Computed values

demicheleite-(Br) (BiSBr) (Pnma), +3.6% biaxial strain in the (010) plane; r2SCAN+D3(BJ); average electron effective mass 0.43 m0
PbMgS2 (Pmmn); DFT-LDA; average electron effective mass 0.50 m0
N (P63/mmc), -1% biaxial strain in the (0001) plane; DFT-LDA; average electron effective mass 1.51 m0
Rb2CaSn2Se4 (C2/m); HSE; average electron effective mass 0.32 m0
BiNbO4 (bismuth niobate) (Cmc2_1), -1.5% (001) biaxial strain; r²SCAN (remark: doubtful); average electron effective mass 0.84 m0
SiO2 (silica) (Ama2); r²SCAN; average electron effective mass 0.56 m0 [observed: SiO2 (amorphous): electron mass = 0.5 m_e (film, tunnelling effective mass, thermally grown thin oxide, Fowler-Nordheim tunnelling)]
NaLiCrO4 (I-4); LAK; average electron effective mass 3.66 m0
C2N4O4Se3 (C2/c); rVV10; average electron effective mass 1.89 m0